Simulation summary

1. LiLaTl (P-62m), species: CH4: r²SCAN energy given off on taking up CH4 2.85 eV per molecule, mass that the first step takes up as CH4 0.70 %